Simulation summary

With r²SCAN + transition-state theory with a kT/h prefactor, we obtain for a regular Si-N bond near the interface of nitrided SiO$_2$ on the polar faces of 4H-SiC (0.3 Å into the amorphous SiO2 from interface 1, the Si face, (0001), of 4H-SiC against nitrided SiO2, total charge 0, reaction: among the atoms of Si-N + HCl, a step that breaks Si-C and Cl-H and forms Si-Cl, Si-C and N-H) (remark: one path at one site in one model; a more direct path may be much lower; more than one step, with one saddle converged; the reactants have a lower arrangement; not checked against measurements) a log10 of the forward rate constant (s⁻¹) from the ZPE-corrected barrier at 125 °C of 9.1 and a log10 of the forward rate constant (s⁻¹) from the ZPE-corrected barrier at 400 °C of 10.9.